DFT results

amorphous indium gallium oxide with an atomic In:Ga ratio of 1:1, O atom (of a hydroxyl; neighbours Ga at 1.98 Å (which has 5 O), Ga at 2.04 Å (5 O), In at 2.44 Å (5 O); H at 1.001 Å; 1.0 Å from the defect) at interstitial H (charge -1; as a hydroxyl; nearest metals Ga at 2.4 Å, Ga at 2.5 Å, Ga at 2.5 Å, Ga at 2.8 Å and In at 2.9 Å) by r2SCAN (remark: such values missed their lab check; a learned potential made the glass; it may ionize in a larger cell; metals trap two of the electrons, and in HSE06 such forms are almost never as stable as charge +1; includes a lasting rearrangement of the glass) → quadrupole coupling C_Q of ¹⁷O -4.00 MHz, field-gradient asymmetry η 0.15
CNC(CH2)NC* fragmentation step giving CH2CNC* + CN* on an Co(0001) slab by rev-vdW-DF2 → N-C distance in the transition state (breaking bond) 1.98 Å, magnitude of the transition state's imaginary frequency (rigid slab) 385 cm-1, net Bader charge on the adsorbate in the transition state -1.47 e, zero-point correction to the forward barrier -0.10 eV